ordered Mg1.5Zn0.5In in P-62m, (010) facet, 14.9 Å thin film / r2SCAN / specific surface energy: 0.61 J/m2
ordered GaP0.5As0.25Sb0.25 in R3m, (11-20) facet, 4.1 Å thin film / PBE / specific surface energy: 0.40 J/m2
wurtzite InAs in P63mc, (10-10) surface, 7.4 Å film / r2SCAN / specific surface energy: 0.48 J/m2; vs experimental value: InAs (F-43m): surface energy 0.43 J/m² (single crystal, (110) face, indentation)
zinc-blende BiIn, (110) facet, 11.9 Å thin film / PBEsol / specific surface energy: 0.33 J/m2
W2MoSi6 in C2/m, (001) surface, 8.9 Å film / MACE-MPA-0 (machine-learned potential) / specific surface energy: 2.63 J/m2
alpha-Ti in P63/mmc, (0001) surface, 18.6 Å film / SCAN (remark: doubtful: it includes the strain energy of another functional's geometry) / specific surface energy: 2.20 J/m2; vs experimental value: Ti (P63/mmc): mean surface energy 1.7 J/m²
3C-GaP, (110) facet, 5.8 Å thin film / CHGNet 0.3.0 (machine-learned potential) / specific surface energy: 0.46 J/m2; vs experimental value: surface energy 0.94 J/m² ((110) face, fracture energy, fracture experiments)
C2HfSi in P3m1, (11-20) facet, 8.3 Å thin film / PBEsol (remark: doubtful: it includes the strain energy of another functional's geometry) / specific surface energy: 1.63 J/m2
TaNbAsP in Imm2, (010) surface, 5.1 Å film / r2SCAN / specific surface energy: 2.70 J/m2
CdMgTe2 in P3m1, (11-20) surface, 4.6 Å film / r2SCAN / specific surface energy: 0.27 J/m2
ordered GaAs0.5P0.5 in Cm, (010) facet, 17.6 Å thin film / r2SCAN (remark: doubtful: it includes the strain energy of another functional's geometry) / specific surface energy: 0.72 J/m2
CHfN2Ti2 in P-3m1, (10-10) facet, 5.4 Å thin film / r2SCAN / specific surface energy: 3.12 J/m2